Simulation summary

r2SCAN+rVV10 gives (H$_3$O)$_8$NiSn$_3$Cl$_{24}$·32H$_2$O (P$\bar{1}$) a formation enthalpy of -1.06 eV per atom.